Computed values

product complex (PC) for TiH₃I + H₂ → TiH₄ + HI (protolysis, gas phase), total electron spin 0 by ωB97X-D3(BJ) → r_Ti–I (bond cleaved in the reaction) 2.77 angstrom, Mayer bond order of the Ti–I bond broken in the reaction 0.51, interatomic distance for the H–H bond that undergoes cleavage 3.62 angstrom, MBO(H–H), bond broken by the reaction 0.00, d(Ti–H) for the bond formed by the reaction 1.71 angstrom, Mayer bond order of the Ti–H bond formed in the reaction 0.96